formula & symmetry & case & functional & remark & Seebeck coefficient at 300 K and a carrier concentration of 1e+18 cm⁻³ [uV/K] & Seebeck coefficient at 300 K and a carrier concentration of 1e+19 cm⁻³ [uV/K] & Seebeck coefficient at 300 K and a carrier concentration of 1e+20 cm⁻³ [uV/K] & Seebeck coefficient at 300 K and a carrier concentration of 1e+21 cm⁻³ [uV/K] \\
\hline
Sr$_{6}$YRh(BO$_{3}$)$_{6}$ & R-3 & valence-band holes & HSE06 + spin-orbit coupling & The holes are so heavy that they may hop rather than move in bands, which the calculation assumes & 740 & 542 & 342 & 131 \\
MgInGaF$_{6}$ & P312 & valence-band holes & r²SCAN + spin-orbit coupling & - & 616 & 418 & 228 & 84 \\
Sr$_{4}$V$_{2}$O$_{9}$ & P-3c1 & valence-band holes & HSE06 + spin-orbit coupling & The holes are so heavy that they may hop rather than move in bands, which the calculation assumes & 840 & 641 & 442 & 240 \\
Y$_{4}$Zr$_{3}$O$_{12}$ & P-1 & valence-band holes & r²SCAN + spin-orbit coupling & - & 713 & 515 & 320 & 144 \\
ScP$_{3}$O$_{9}$ (scandium metaphosphate) & Cc & valence-band holes & HSE06 + spin-orbit coupling & The holes are so heavy that they may hop rather than move in bands, which the calculation assumes & 720 & 522 & 325 & 131 \\
ordered MgSe$_{0.8}$S$_{0.2}$ & Immm & valence-band holes & HSE06 + spin-orbit coupling & - & 515 & 318 & 132 & 51 \\
Ca$_{2}$Nb$_{2}$O$_{7}$ (calcium pyroniobate) & C2/m & valence-band holes & r²SCAN + spin-orbit coupling & - & 741 & 543 & 349 & 171 \\
Pb$_{3}$O$_{4}$ (lead tetroxide) & Pbam & valence-band holes & HSE06 + spin-orbit coupling & - & 412 & 220 & 73 & 31 \\